Simulation summary

Crystal  Space group  System  Method  Remark  Result
4H-SiC  P63mc  interstitial Ir, 4H polytype, charge 0, spin 1/2, about C1 symmetry  HSE06 hybrid DFT  -  net unpaired spin on all carbon atoms combined 0.56 electrons; net unpaired spin on all iridium atoms combined 0.26 electrons; net unpaired spin on all silicon atoms combined 0.19 electrons
beta-trisilicon tetranitride  -  Ge_Si-Hf_Si pair, charge -1, spin 1/2, about C1 symmetry, nucleus: Si with 4 N at 1.65 to 1.75 Å, 3.06 Å from the atom with the most spin  HSE06 hybrid DFT  this charge is never the stable one  net unpaired spin inside the atomic Voronoi polyhedron 0.014 electrons; local s-channel spin population (PAW-sphere projection) 0.006 electrons; atomic p spin population ρ_p (PAW sphere) 0.008 electrons; d-projected spin magnetization within the atom's PAW sphere 0.001 electrons
Si-H bond of Si(SiH₃)F₂-H, a cluster model of Si, cleaved in water by OH⁻ with N(CH₃)₄⁺  -  microsolvated by 3 additional H2O, c(preassociated etchant) = 1 mol/L, associative path  ωB97M-V/SMD//B3LYP-D4  this method missed its lab check; the change with temperature is unreliable; another path, with a much lower barrier, may be taken instead  overall free-energy barrier ΔG‡ (80 °C, largest climb from the reactants or any earlier minimum) 66.0 kJ mol⁻¹; log10 of the pseudo-first-order Eyring rate constant per bond in s⁻¹ at 80 °C and 1 mol/L preassociated etchant 3.1
amorphous phase of In-Ga-Zn-O with 2:3:1 cation stoichiometry  -  O atom (bonded to 1 Ga and 2 Zn; 2.81 Å from the defect) at an O vacancy with one H 2.5 Å away (charge -1; as H on metal; the missing O was bonded to 2 Ga and 1 Zn; the metals nearest to the vacant site are Ga at 1.4 Å, Zn at 1.6 Å, Ga at 2.9 Å, Ga at 3.4 Å and Zn at 3.4 Å)  LAK on r2SCAN geometries  such values missed their lab check; a learned potential made the glass; metals trap two of the electrons, and in HSE06 such forms are almost never as stable as charge +1  ¹⁷O quadrupole coupling C_Q (eQV_zz/h) 5.03 MHz
polar orthorhombic (Pca21) HfO2 with N on 3.12% of the anion sites and compensating vacancies on 1.56% of the O sites  -  (001) film at 0% biaxial strain, Hf32O61N2 cell, uniform polarization reversal with the polar and spacer layers swapping roles  DFT (PBEsol)  not checked against measurements  polarization switching barrier 71.1 meV per formula unit; end-point energy difference of the switching path (final minus initial) at fixed dopant arrangement 33.2 meV per formula unit; P_s = ΔP/2 along the c axis 52.4 μC/cm2
an SnS-type monolayer of SnSiSeTe (Si and Te above, Sn and Se below)  -  in a form with no polar shift, on its own relaxed lattice  r2SCAN meta-GGA  not checked against measurements; the gap closes away from the polar form, so it's sensitive to the k-mesh  total energy with respect to the polar structure 90.24 meV per 4-atom cell
amorphous-phase As₂Se₃  -  reaction As-As + H2 → As-H + H-As of one molecule with one As-As bond, at one 2.51 Å bond picked for a low transition state and as typical, with the attacked As bonded to 1 Se and 2 As, and the leaving As to 2 Se and 1 As at angles of 89° and 107° to the bond, with the molecule beside it, before it reacts  r2SCAN+rVV10  a learned potential made the glass  d(As_attacked–As_leaving) 2.51 Å; As–H attack distance (target atom to the attacking atom of the molecule) 6.22 Å; r(attacking H···transferred H) 0.75 Å; distance of the transferred hydrogen atom from the leaving arsenic atom 6.71 Å
Si₀.₅Ge₀.₅(100)-2×1 with 1 ML of H (one on every dimer atom)  -  C atom (in CH3; bonded to 3 H, and to Si of the surface) of reacted ZnMe2 (split into CH3Zn (on Ge) and CH3 (on Si)), at a coverage of 0.82/nm²  HSE06 ΔSCF on r2SCAN+rVV10 geometries  its lab check passed, but had no case like this; one random arrangement of the alloy; other products may be lower  C 1s BE (vs. E_vac of the adsorbate-free surface, one-point calibration to experiment) 288.99 eV